ZrCoH3 (Cmcm): calculated and measured properties

Density. Experiment gives 6.5 g/cm³. Calculations give 6.37 g/cm³ with r2SCAN, 6.669 g/cm³ with PBEsol, 6.42 g/cm³ with r2SCAN+rVV10, 6.418 g/cm³ with PBE and 6.528 g/cm³ with rev-vdW-DF2.